Simulation summary

At the r²SCAN level, a Mo3Li2Se4(100) slab [P1] (remark: may be polar) shows an E_surf of 0.5 J/m2. According to GGA-PBEsol, a θ-copper dialuminide(211) slab [I4/mcm] has an E_surf of 1.3 J/m2. According to r²SCAN, an AlAuPd2(110) slab [P4/mbm] has an E_surf of 1.6 J/m2. According to r2SCAN+rVV10, a Sn7Pb2Te10(101) slab [P4/mmm] has an E_surf of 0.3 J/m2. At the GGA-PBEsol level, a HfLuN2(10-14) slab [R-3m] shows an E_surf of 1.5 J/m2. At the r²SCAN level, a ZrHf2Sc2N5(001) slab [I4/mmm] shows an E_surf of 1.5 J/m2. According to r²SCAN, the (001) surface of Nd7Ni6In2Sn [Amm2] has an E_surf of 0.8 J/m2. According to r²SCAN, a WBeN2(10-11) slab [P63mc] (remark: may be polar) has an E_surf of 2.7 J/m2. At the r²SCAN level, a ZrHfBa2N4(100) slab [I-4] shows an E_surf of 1.5 J/m2. At the r²SCAN level, the (411) surface of Y4RhSe3 [I-43m] shows an E_surf of 1.0 J/m2. At the r2SCAN+rVV10 level, a C2O7S(012) slab [P21] shows an E_surf of 0.1 J/m2. At the r2SCAN+rVV10 level, a chalcopyrite zinc tin arsenide(101) slab (remark: may be polar) shows an E_surf of 0.9 J/m2. At the r2SCAN+rVV10 level, a sodium gallate(101) slab [Pnma] shows an E_surf of 0.8 J/m2. According to r²SCAN, a Hg4Hf3B4(0001) slab [P-3m1] has an E_surf of 0.4 J/m2. According to r²SCAN, a WScCN(20-23) slab [P63mc] has an E_surf of 2.8 J/m2. At the r2SCAN+rVV10 level, a rubidium perrhenate(111) slab [I41/a] shows an E_surf of 0.3 J/m2. At the r²SCAN level, the (010) surface of YPb2Ge [Cmcm] shows an E_surf of 0.2 J/m2. According to r2SCAN+rVV10, the (11-20) surface of ThO(CO3) [P-62c] has an E_surf of 1.2 J/m2. At the r2SCAN+U+rVV10 level, the (101) surface of NaCrF6 [P42/mcm] shows an E_surf of 0.3 J/m2. According to r²SCAN, a Mg2PbO4(210) slab [Fd-3m] (remark: may be polar) has an E_surf of 1.7 J/m2. At the r2SCAN+rVV10 level, a ScYS3(100) slab [Pnma] shows an E_surf of 1.0 J/m2. According to r²SCAN, a Ni9Zr8Si7(11-1) slab [Cm] (treated as non-magnetic) has an E_surf of 2.1 J/m2. At the r2SCAN+rVV10 level, an AuCu2PS4(112) slab [I-42m] shows an E_surf of 0.5 J/m2. At the r²SCAN level, the (0001) surface of PmAl3 [P63/mmc] shows an E_surf of 1.4 J/m2. According to r2SCAN+rVV10, a SnIn26MoP26(110) slab [F-43m] has an E_surf of 0.7 J/m2. At the r2SCAN+rVV10 level, a PmTl3Cl6(111) slab [P21/c] shows an E_surf of 0.3 J/m2. According to r²SCAN, a LiAsTeO6(110) slab [P42nm] has an E_surf of 1.1 J/m2. According to r²SCAN, the (210) surface of IrSi [P213] has an E_surf of 1.6 J/m2. At the r²SCAN level, the (10-10) surface of MoAs [P-6m2] shows an E_surf of 1.9 J/m2. According to r2SCAN+rVV10, a LGSe(112) slab [P-4m2] has an E_surf of 0.5 J/m2. According to r²SCAN, a PtY2Si6(110) slab [Cmce] has an E_surf of 1.5 J/m2. At the r2SCAN+U+rVV10 level, a W2V2O11(001) slab [C2/m] shows an E_surf of 0.4 J/m2.